Calculated properties

1. scandium monosilicide (ScSi) (space group Cmcm, #63), off-stoichiometric, +0.2 at.% Si: RPBE + transition-state theory with r²SCAN vibrations (remark: the same calculation in r2SCAN missed its lab check on diffusion in compounds; a lower path may exist) activation energy for net-transport (not tracer) diffusion of Sc along the b axis at 300 °C 2.29 eV, log₁₀ of the b-axis Sc diffusivity for net mass transport (not the tracer diffusivity) in cm²/s at 100 °C -35.4, log₁₀ of the b-axis Sc diffusivity for net mass transport (not the tracer diffusivity) in cm²/s at 300 °C -24.6, log₁₀ of the b-axis Sc diffusivity for net mass transport (not the tracer diffusivity) in cm²/s at 400 °C -21.6
2. Al2Sc (space group Fd-3m), stoichiometric crystal: PBEsol + transition-state theory with r²SCAN vibrations (remark: the same calculation in r2SCAN missed its lab check on diffusion in compounds; a lower path may exist) Ea of the net-transport (non-tracer) diffusivity of Sc at 300 °C 3.02 eV, log10 of the mass-transport (non-tracer) diffusion coefficient of Sc in cm²/s at 100 °C -41.9, log10 of the mass-transport (non-tracer) diffusion coefficient of Sc in cm²/s at 300 °C -27.8, log10 of the mass-transport (non-tracer) diffusion coefficient of Sc in cm²/s at 400 °C -23.8
3. scandium trialuminide (Al3Sc) (space group Pm-3m, #221), off-stoichiometric, +0.2 at.% Sc: PBEsol + transition-state theory with r²SCAN vibrations (remark: the same calculation in r2SCAN missed its lab check on diffusion in compounds; a lower path may exist) Ea of the net-transport (non-tracer) diffusivity of Sc at 300 °C 1.90 eV, log10 of the mass-transport (non-tracer) diffusion coefficient of Sc in cm²/s at 100 °C -30.1, log10 of the mass-transport (non-tracer) diffusion coefficient of Sc in cm²/s at 300 °C -21.1, log10 of the mass-transport (non-tracer) diffusion coefficient of Sc in cm²/s at 400 °C -18.6